Computed values

Zr at the Mo/TiN coincidence phase boundary, (110) plane of Mo against the Ti-terminated (111) plane of TiN, one solute atom per 0.98 nm², with TiN strained 0.2% and -2.7% to fit a 14:13 surface-cell match at 0.8° rotation
functional: r²SCAN
remark: this method missed its lab check; an idealized interface, with no sites tried inside the TiN
Rice-Wang change in the work of separation per solute atom (negative if embrittling) (solute on the TiN fracture surface): 0.53 eV
change in the work of separation per area (solute on the TiN fracture surface): 0.09 J/m²

Zr segregated at the Σ3 (112)[1-10] symmetric tilt grain boundary in fcc Al, areal solute density 1/0.78 nm⁻²
functional: r²SCAN
remark: only its sign was checked against measurements; may depend on the cell's size
Rice-Wang change in the work of separation per solute atom (negative if embrittling) (solute left where the cleavage finds it): 0.89 eV
change in the work of separation per area (solute left where the cleavage finds it): 0.18 J/m²

Zn substituting for Al at the Σ3 (111)[1-10] symmetric tilt grain boundary in CsCl-type NiAl, one solute atom per 0.57 nm²
functional: PBEsol
remark: not checked against measurements; the fracture surfaces are metastable
Rice-Wang change in the work of separation per solute atom (negative if embrittling) (solute at its most stable site on either fracture surface): -0.31 eV

Ni at the coincidence interface of Ir(111) with β-Si3N4(0001), one solute atom per 1.60 nm², matched at 25:3 surface cells, rotated by 30°, Si3N4 strained by 3.2% and 3.2%
functional: r²SCAN
remark: this method missed its lab check; an idealized interface, with no sites tried inside the Si3N4; the fracture surfaces are metastable
Rice-Wang change in the work of separation per solute atom (negative if embrittling) (solute on the Ir fracture surface): 0.25 eV
change in the work of separation per area (solute on the Ir fracture surface): 0.03 J/m²